| formula | space group | case | theory | remark | result |
|---|---|---|---|---|---|
| the reaction AlH2(N(CH3)3)* → AlH(N(CH3)3)* + H* on Ni(111) | - | - | rev-vdW-DF2 | this method missed its lab check | forward barrier E_a,fwd, referenced to the adsorbed reactant 0.02 eV |
| Cu2O(100) with 5.6 bridging OH/nm² (model of native copper oxide) | - | reaction CoCp2 → C10H9Co* + H* (by C-H scission; CoCp2 = bis(cyclopentadienyl)cobalt), 1.43 nm² cell | rev-vdW-DF2//r2SCAN+rVV10 | r2SCAN+rVV10 missed its lab check on barriers; a higher saddle may lie on the way | E_TS − E_IS, with the adsorbed state as initial state (IS) 1.25 eV; E_TS relative to the separated reactants 0.64 eV |
| In-Ga-Zn oxide (amorphous, 5:1:3 metal atomic ratio) | - | Zn atom (bonded to 4 O at 1.86 to 2.32 Å), defect-free, quenched sample 1 | LAK on r2SCAN geometries | such values missed their lab check; a learned potential made the glass; the sign means little, as η is near 1 | nuclear quadrupole coupling constant C_Q of ⁶⁷Zn 43.1 MHz |
| In-Ga-Zn oxide (amorphous, 5:1:6 metal atomic ratio) | - | metal with a share of the trapped electrons at an O vacancy holding one H (charge -1; with two electrons trapped on metals) | r2SCAN | such values missed their lab check; a learned potential made the glass; most sites may ionize in a larger cell; most sites are probably less stable than at charge +1 | ⁶⁷Zn nuclear quadrupole coupling constant C_Q (mean absolute value, 5 sites with Zn in that position) 13.4 MHz; smallest magnitude of C_Q = e²qQ/h for ⁶⁷Zn among 5 sites where the species is Zn 7.9 MHz; maximum absolute nuclear quadrupole coupling constant C_Q of zinc-67 among 5 sites where that atom is zinc 19.0 MHz; ⁶⁷Zn NQCC (C_Q) magnitude scatter (1σ, N = 5 Zn sites) 4.6 MHz |
| reaction RuO(chd)* → Ru(chd)* + O* on Ru(10-11) | - | chd: 1,3-cyclohexadiene | rev-vdW-DF2 | this method missed its lab check | forward barrier E_a,fwd, referenced to the adsorbed reactant 0.39 eV |
| rearranged Hf(SiCl3)Cl3⁺ → Hf(SiCl3)Cl2 + Cl⁺ (gas phase) | - | - | ωB97M-V//ωB97X-D3(BJ) | not checked against measurements | 0 K dissociation energy 9.79 eV |
| amorphous SiO2 with 4.1 OH per nm² | - | Mg atom (bonded to 6 C, and to 2 O of the surface) of intact adsorbed MgCp2, coverage 0.69 per nm² | r2SCAN ΔSCF on r2SCAN+rVV10 geometries | not checked against measurements; one small patch, and a learned potential made the glass; the surface is metastable, as it has a lower form; partly dissociated, with a bond stretched by over 18% | core-level Mg 2p3/2 binding-energy shift (relative to Mg bonded to 10 C in gaseous MgCp2) -0.82 eV; initial-state part of the Mg 2p3/2 shift (relative to Mg bonded to 10 C in gaseous MgCp2) -0.19 eV; final-state (screening) part of the Mg 2p3/2 shift (relative to Mg bonded to 10 C in gaseous MgCp2) -0.63 eV |
| amorphous MoO3 with 4.1 OH/nm² (model of the native oxide on Mo) | - | inhibitor layer of acetic acid (bound by AcOH + OH* → C2H3O2* + H2O), 1.46 nm² cell | optB88-vdW//r2SCAN+rVV10 | r2SCAN+rVV10 missed its lab check on layers' densities and losses; one patch of a glass that a learned potential made | incremental reaction energy per molecule from 0 to 0.7 molecules per nm² -0.16 eV; incremental reaction energy per molecule from 0.7 to 1.4 molecules per nm² -0.23 eV; incremental reaction energy per molecule from 1.4 to 2 molecules per nm² 0.42 eV; incremental reaction energy per molecule from 2 to 2.7 molecules per nm² 0.30 eV; incremental reaction energy per molecule from 2.7 to 3.4 molecules per nm² -0.26 eV |
| gaseous BF3(NCMe) | - | name: (acetonitrile)trifluoroboron | ωB97M-V//ωB97X-D3(BJ) | not checked against measurements; unsure, as CCSD(T) disagrees; the double hybrid and the other functionals disagree | ionisation energy (vertical) 13.21 eV |
| amorphous Al2O3 surface with an OH density of 7.2 nm⁻² | - | full inhibitor layer of pentanenitrile (bound by BuCN + H* → C5H10N*), 1.11 nm² cell, 4.5 molecules per nm² | r2SCAN+rVV10 | this method missed its lab check on layers' densities and losses; one patch of a glass that a learned potential made; sensitive to the site; the slab has a lower form; this layer may not form | total reaction energy of the layer divided by its number of molecules -1.16 eV; reaction energy of putting back the most weakly held molecule -0.84 eV |
| dissociative attachment of a free electron to CH2Br2 (gas phase, products CHBr2⁻ and H) | - | - | PBE0-D3(BJ)//ωB97X-D3(BJ) | not checked against measurements | 0 K thermochemical limit for the reaction 2.42 eV |
| zinc- and molybdenum-codoped wurtzite GaN, with 6.25% and 2.08% of cation sites occupied, respectively | - | stress-free, one quasi-random Ga44Zn3MoN48 cell | PBEsol | the same calculation in r2SCAN+rVV10 missed its lab check | ion-clamped dielectric constant perpendicular to c 6.23; extraordinary component of the high-frequency dielectric tensor, E ∥ c 6.54 |
| hexagonal Ti | P63/mmc | molybdenum diffusing by the vacancy mechanism, on Ti's site, paired with a vacancy of Ti | r2SCAN | this method missed its lab check on differences between solutes; a lower path may be missing | intrinsic diffusion activation energy (equilibrium vacancies) 2.58 eV; activation energy of diffusion at a fixed vacancy concentration 0.24 eV |
| near-interfacial V_O defect containing 2 added F atoms, a-SiO2 on a-InGaZnO4 | - | 0.3 Å into the amorphous SiO2 from interface 1 | HSE06 | one site in one model | M_tot (spin) for charge state +1 1 μB; largest atomic Hirshfeld spin population, on O, charge state +1 0.61 μB |
| a 4-layer stack of WSe2 in AbA BcB CaC AbA stacking | - | sites lettered from the bottom, anions in capitals, doped by two symmetric gates, carriers at 300 K, atoms held fixed | LDA | not checked against measurements | fraction of the 2DHG in layer 3 from the bottom at sheet density p_s = 1×10¹³ cm⁻² 0.48; fraction of the 2DHG in layer 4 from the bottom at sheet density p_s = 1×10¹³ cm⁻² 0.22; fraction of the 2DHG in layer 1 from the bottom at sheet density p_s = 0.3×10¹³ cm⁻² 0.03; fraction of the 2DHG in layer 2 from the bottom at sheet density p_s = 0.3×10¹³ cm⁻² 0.24; fraction of the 2DHG in layer 3 from the bottom at sheet density p_s = 0.3×10¹³ cm⁻² 0.51; fraction of the 2DHG in layer 4 from the bottom at sheet density p_s = 0.3×10¹³ cm⁻² 0.22 |
| low-density a-InGaZnO4 model with ρ = 4.75 g·cm⁻³ | - | O atom (neighbours Zn at 1.94 Å (which has 4 O), In at 2.03 Å (5 O), In at 2.08 Å (3 O); 3.32 Å from the defect) at interstitial H (charge -1; as H on metal; nearest metals In at 1.7 Å, Zn at 2.8 Å, Ga at 3.6 Å and Ga at 3.8 Å) | r2SCAN | such values missed their lab check; a learned potential made the glass; usually not the lowest form at this charge | ¹⁷O C_Q 5.04 MHz; η_Q 0.35 |
| bilayer ZrSe2 (parallel, AbC BcA stacking) | - | sites lettered from the bottom, anions in capitals | r2SCAN+rVV10 | - | van der Waals gap (distance between facing atomic planes) 3.240 Å; interlayer shear mode of rigid layers 10.0 1/cm; rigid-layer breathing mode frequency 30.1 1/cm |
| zinc at the coincidence-lattice interface of copper (111) with the oxygen-terminated (0001) face of α-quartz SiO2 | - | one solute atom per 0.66 nm², matched at 4:1 surface cells, rotated by 0°, SiO2 strained by 2.8% and 2.8% | RPBE | not checked against measurements; an idealized interface, with no sites tried inside the SiO2 | segregation energy at the most stable site, relative to a substitutional site in bulk Cu (negative = favorable segregation) -0.22 eV |
| amorphous indium gallium oxide with an atomic In:Ga ratio of 1:2 | - | Ga atom (bonded to 4 O at 1.83 to 1.98 Å), defect-free, quenched sample 2 | LAK on r2SCAN geometries | such values missed their lab check; a learned potential made the glass | gallium-71 quadrupolar coupling C_Q 28.1 MHz |
| gaseous SnMe2(OMe) | - | name: methoxodimethyltin | binary-encounter-Bethe (BEB) theory on Hartree-Fock orbitals with an ωB97M-V threshold | not checked against measurements | total electron-impact ionization cross section at 50 eV 13.5 Å²; total electron-impact ionization cross section at 70 eV 14.2 Å²; total electron-impact ionization cross section at 100 eV 13.7 Å²; total electron-impact ionization cross section at 200 eV 10.8 Å²; total electron-impact ionization cross section at 500 eV 6.27 Å²; total electron-impact ionization cross section at 1000 eV 3.79 Å² |
| cubic Al3Sc | Pm-3m | free-standing (110) slab, 0.72 nm thick,, 5 atomic layers, both faces Al-terminated, with 4.2 O atoms/nm² adsorbed in an ordered layer on the top face, 300 K, current along [1-10] | PBEsol on rescaled r2SCAN geometries | not checked against measurements | G_ball/W 2.68 G₀/nm; ballistic conductance per unit cross-sectional area 0.288 ×10¹⁵ S/m²; area-normalized ballistic conductance relative to bulk 0.500; electrical conductivity normalized to the bulk value for the same constant relaxation time 0.210; ballistic conductance relative to the clean film along the same crystal direction 0.437 |
| near-interfacial V_O defect containing 2 added F atoms, a-Al2O3 on a-InGaZn4O7 | - | 1.0 Å into the amorphous InGaZn4O7 from interface 1 | HSE06 | one site in one model | M_tot (spin) for charge state 0 0.00 μB |
| MgO | Fm-3m | In on Mg's site, charge +1 | r2SCAN + T-matrix | not checked against measurements; the defect's scattering is probably a little low; a weak resonance can come from the cell's size | phonon frequency at the scattering resonance 4.7 THz |
| Ni3Si | Pm-3m | r2SCAN structure | HSE06 + Boltzmann transport with a constant mean free path | the same calculation in r2SCAN missed its lab check; the mean Hall coefficient's sign depends on the scattering that is assumed | ordinary low-field Hall coefficient R_H at 295 K (negative for electrons) 1.52 ×10⁻¹⁰ m³/C |